Calculated properties

crystal; theory; remark; activation energy from the adsorbed reactant [eV]
CH3C(C)C(CH)CH3(ads) → CH3C(C)CCH3(ads) + CH(ads) on Ru(0001); optB88-vdW//rev-vdW-DF2; the same calculation in rev-vdW-DF2 missed its lab check; 0.81
CH2OH(ads) → CH2(ads) + OH(ads) on Mo(321); RPBE//rev-vdW-DF2; -; 0.24
F–Si bond scission of SiF* to F* + Si* over Rh(111); r2SCAN+rVV10//rev-vdW-DF2; "the same calculation in rev-vdW-DF2 missed its lab check; the slab's lower magnetic state isn't used"; 2.08